[r2SCAN+rVV10] SrP2O4F4 (C2/c): magnetic moment per atom = 0.0 μ_B/atom
[r2SCAN+U] pyrochlore Mn2In2O7: magnetic moment per atom = 0.5 μ_B/atom